Simulation summary

crystal	symmetry	functional	remark	result
orthorhombic Mn$_2$Pd$_5$Si	Pbam	DFT (r2SCAN)	-	formation energy -0.56 eV/atom
monoclinic Sr$_6$Bi$_3$P	P2$_1$/c	r2SCAN+rVV10	-	splitting of the top two valence bands 0.00 eV
orthorhombic ordered PdSn$_{0.5}$Ge$_{0.5}$	Pmn2$_1$	DFT (r2SCAN)	-	shear modulus 41.9 GPa; elastic modulus 113 GPa; Poisson's ratio 0.35; crystal density 9.45 g/cm^3; bulk modulus under hydrostatic loading 122 GPa; universal anisotropy index A^U 3.0
LaPd8Ga4	I4/mmm	DFT (r2SCAN)	-	zz component of the La electric-field-gradient tensor in its principal axis system -2.74 ×10²¹ V/m²; lanthanum electric field gradient (EFG) asymmetry parameter 0.00; magnitude of e²qQ/h at the La site 13.7 MHz; highest NQR transition frequency for La 2.93 MHz; zz component of the Ga electric-field-gradient tensor in its principal axis system 6.05 ×10²¹ V/m²; gallium electric field gradient (EFG) asymmetry parameter 0.18
tetragonal Sr$_2$LaY	P4mm	DFT (r2SCAN)	-	net magnetic moment μ 0.15 Bohr magnetons per atom
orthorhombic Sc$_5$In$_2$Bi$_2$	Cmce	r2SCAN+rVV10	-	formation energy -0.68 eV/atom
monoclinic Fe$_7$Co	C2/m	DFT (r2SCAN)	-	Fermi-level density of states 0.63 per eV per atom
tetragonal ordered MgHf$_{0.5}$Ti$_{0.5}$Rh$_2$	P4/mmm	DFT (r2SCAN)	-	reflectance trough wavelength 570 nm; minimum reflectance of the dip 33 %
ZnNbO3F	C2/m	hybrid DFT (HSE06)	-	calculated bandgap 5.41 eV
cubic YScRh$_2$	Fm$\bar{3}$m	DFT (r2SCAN)	-	V/N 18.2 A^3/atom
SrCaSe2	P63/mmc	hybrid DFT (HSE06)	-	calculated smallest valence-to-conduction band separation at the same k-point 3.54 eV; calculated band gap including spin-orbit coupling 2.74 eV
rhombohedral Y$_8$Si$_3$PS$_4$	R$\bar{3}$m	DFT (r2SCAN)	-	ε$_1$ at 633 nm 4.8; imaginary part of the dielectric function at 633 nm 10
orthorhombic PrAuAl	Pnma	DFT (r2SCAN)	4f levels left out	calculated bandgap 0.00 eV
Ca3Ni2Si4	C2/m	DFT (r2SCAN)	-	N_3d(E$_F$) of Ca in states/(eV·Ca atom) 0.23; N_3d(E$_F$) of Ni in states/(eV·Ni atom) 0.39; N_3p(E$_F$) of Si in states/(eV·Si atom) 0.29
monoclinic vanadyl molybdate	Cm	r2SCAN+U+rVV10	-	saturation magnetic polarisation J$_s$ 0.13 T
orthorhombic AgHgSI	P2$_1$2$_1$2$_1$	r2SCAN+rVV10	-	CBM effective mass 0.30 m_e